{"formula": "HgPb3Se4", "sg": "P-43m", "xc": "GGA-PBEsol", "remark": "doubtful: the cell and its end members may not have kept one structure", "ΔH_mix relative to HgSe (F4̄3m) and PbSe (F4̄3m) [meV/atom]": 31.94}